Q: What does r²SCAN give for Au4 In7 Mg1 in Fd3̄m, cubic (dopants far apart)?
A: The DOS near E_F (about ±0.4 eV) is 0.308 states/eV per atom.

Q: What does LDA give for Pd1 Pt2 Zn3 Zr3 in P31m, trigonal?
A: The DOS near E_F (about ±0.4 eV) is 0.647 states/eV per atom.

Q: What does HSE06 give for P_N (4-fold site) in N5 Nb4 in I4/m, tetragonal (with 5% phosphorus)?
A: The DOS near E_F (about ±0.4 eV) is 0.191 states/eV per atom.

Task: estimate the r²SCAN result for Au1 Pt6 W1 in P4/mmm, tetragonal.
Answer: DOS near E_F (about ±0.4 eV) 0.683 states/eV per atom

Q: What does vdW-DF-C09 give for Cr1 Ni5 Rh2 in Pbam, orthorhombic?
A: The DOS near E_F (about ±0.4 eV) is 1.504 states/eV per atom.

Q: What does r²SCAN give for Cl_Se (site 3 of 4) in Mo1 Se8 Ti2 W1 in Imm2, orthorhombic (substituted fraction x = 1/16)?
A: The DOS near E_F (about ±0.4 eV) is 0.344 states/eV per atom.

Q: What does r2SCAN+rVV10 give for Br4 Fe1 Mn1 in R3̄m, rhombohedral?
A: The DOS near E_F (about ±0.4 eV) is 0.374 states/eV per atom, the electron spin polarization in an energy window around E_F is -99.99 % and the maximum site-projected spin moment is 4.597 μ_B.

Task: estimate the r²SCAN result for Ag_Pd (next to 2 Cu, 2 In and 8 Pd) in Cu1 In1 Pd6 in P4/mmm, tetragonal (substituted fraction x = 1/24).
Answer: DOS near E_F (about ±0.4 eV) 0.794 states/eV per atom

Task: estimate the r2SCAN+SOC result for neutral V_Zr (site 2 of 3) in ordered Hf₀.₆₂₅Zr₀.₃₇₅C in P3m1, trigonal (periodic cell with 48 atoms).
Answer: DOS near E_F (about ±0.4 eV) 0.240 states/eV per atom

Q: What does BEEF-vdW give for Sn_Al in ordered W₂.₅Mo₀.₅Al in P4̄m2, tetragonal (substituted fraction x = 1/8)?
A: The DOS near E_F (about ±0.4 eV) is 0.440 states/eV per atom.

Q: What does PBEsol give for P_N (site 4 of 4) in Hf2 N7 Ti5 in R3̄m, rhombohedral (with 4.76% phosphorus)?
A: The DOS near E_F (about ±0.4 eV) is 0.391 states/eV per atom.

Task: estimate the HSE06 result for a neutral W-on-Mo antisite in TaVW4Mo2 in P-4m2 (32-atom cell).
Answer: DOS near E_F (about ±0.4 eV) 0.361 states/eV per atom

Task: estimate the BEEF-vdW result for L10 VIr.
Answer: DOS near E_F (about ±0.4 eV) 1.125 states/eV per atom

Task: estimate the r²SCAN result for Si_Ge in Ge1 La1 Se1 Y1 in R3m, rhombohedral (substituted fraction x = 1/7) (remark: doubtful: the average over energy may be far from the value at the Fermi level itself, and can even change the other way).
Answer: DOS near E_F (about ±0.4 eV) 0.266 states/eV per atom

Task: estimate the HSE06 result for Sn_Ge in Cu7 Ge1 in Fm3̄m, cubic (substituted fraction x = 1/4) (remark: doubtful).
Answer: DOS near E_F (about ±0.4 eV) 0.228 states/eV per atom

Task: estimate the OFR2 result for Zn_In (next to 2 In and 10 Ir) in In3 Ir5 in Cmmm, orthorhombic (with 16.7% zinc).
Answer: DOS near E_F (about ±0.4 eV) 0.943 states/eV per atom